Simulation summary

compound, space group, system, functional, maximum dynamically screened moment of a d shell in the paramagnetic state [μB], largest instantaneous d-electron local moment [μB]
Hf3Ta2NbC6, P-1, "neutral O interstitial, 24-atom cell", PBEsol+DMFT, 0.081, 1.654
CsLi2BiBr6, No. 148, "Ni substitutional on Li, 1 in 6", PBEsol+DMFT, 0.959, 1.004